Calculated properties

TlZnMoO4(OH) (P31) by DD-r2SCANH with spin-orbit coupling → E_g^dir − E_g (DD-r2SCANH) 0.00 eV
Sr3O2(O2) (C2/m) by DD-r2SCANH with spin-orbit coupling → E_g^dir − E_g (DD-r2SCANH) 0.05 eV
rhombohedral lanthanum gallate by DD-r2SCANH with spin-orbit coupling → E_g^dir − E_g (DD-r2SCANH) 0.12 eV
Na2Cd2TeO6 (C2/m) by DD-r2SCANH with spin-orbit coupling → E_g^dir − E_g (DD-r2SCANH) 0.09 eV